Simulation summary

Within DFT (LDA), MgHgSeTe [P3m1] (remark: doubtful: it includes the strain energy of another functional's geometry) is found to have an E_f of -0.54 eV atom⁻¹.
orthorhombic WTa₃C₄ [No. 47] was studied in DFT-PBEsol, where its E_f equals -0.47 eV atom⁻¹.
GeWO5 [Amm2] was studied in LAK (remark: doubtful: it includes the strain energy of another functional's geometry), where its E_f equals -1.91 eV atom⁻¹.
Within DFT-PBEsol, monoclinic K₂H₂OS [No. 6] is found to have an E_f of -1.06 eV atom⁻¹.
rhombohedral SiSn [No. 166] was studied in PET-OMat-S (machine-learned potential), where its E_f equals 0.25 eV atom⁻¹.
Pu2C3-type Lu₂C₃ [No. 220] was studied in DFT-r2SCAN, where its E_f equals -0.44 eV atom⁻¹.
orthorhombic TiSnO₄ [No. 31] was studied in DFT-PBE, where its E_f equals -2.32 eV atom⁻¹.
HfZr2GeO8 [P-4m2] was studied in DFT-PBEsol, where its E_f equals -2.99 eV atom⁻¹.
tetragonal Al₂YLuO₆ [No. 121] was studied in SevenNet-0+D3(BJ) (machine-learned potential), where its E_f equals -3.42 eV atom⁻¹.
Within PBE+D3(BJ), 3R-NbS₂ [No. 160] is found to have an E_f of -1.16 eV atom⁻¹. Experiment gives NbS2 (phase not stated) a formation enthalpy of -356 kJ/mol (298.15 K).
orthorhombic Zr₂Pb₂Se₃Te₃ [No. 38] was studied in DFT (LDA) (remark: doubtful: it includes the strain energy of another functional's geometry), where its E_f equals -0.64 eV atom⁻¹.
InHf₂C MAX phase was studied in MACE-MPA-0 (machine-learned potential), where its E_f equals -0.75 eV atom⁻¹.
Within PET-OMat-S (machine-learned potential), trigonal HfSiC₂ [No. 156] is found to have an E_f of -0.10 eV atom⁻¹.
ZnIn6GeN8 [P3m1] was studied in SevenNet-0 (machine-learned potential), where its E_f equals 0.02 eV atom⁻¹.
YSc4GaN6 [C2] was studied in DFT-PBEsol (remark: doubtful: it includes the strain energy of another functional's geometry), where its E_f equals -1.65 eV atom⁻¹.
KNaGe7 [P3m1] was studied in DFT-PBE, where its E_f equals 0.04 eV atom⁻¹.
Within optB88-vdW, hexagonal Pt₃Ru₃La₂B₄ [No. 191] (remark: doubtful: it includes the strain energy of another functional's geometry) is found to have an E_f of -0.49 eV atom⁻¹.
Within rSCAN, orthorhombic Zr₂CaBaO₆ [No. 25] (remark: doubtful: it includes the strain energy of another functional's geometry) is found to have an E_f of -3.56 eV atom⁻¹.
Within DFT-PBE, rhombohedral ZnMgSi₂O₆ [No. 146] is found to have an E_f of -2.38 eV atom⁻¹.
Within DFT-PBE, Ba2BiPbS6 [C2/m] is found to have an E_f of -0.83 eV atom⁻¹.
Within SevenNet-l3i5 (machine-learned potential), tetragonal Cd₄CCl₄ [No. 139] is found to have an E_f of -0.34 eV atom⁻¹.
HfVN2 [R-3m] was studied in TPSS (remark: doubtful: it includes the strain energy of another functional's geometry), where its E_f equals -1.42 eV atom⁻¹.
Within PET-OMat-S (machine-learned potential), CdZn4S5 [P3m1] is found to have an E_f of -0.76 eV atom⁻¹.
zinc blende SnS was studied in DFT-r2SCAN (remark: doubtful: it includes the strain energy of another functional's geometry), where its E_f equals -0.09 eV atom⁻¹. Experiment gives SnS (Pnma) a formation enthalpy of -105 kJ/mol.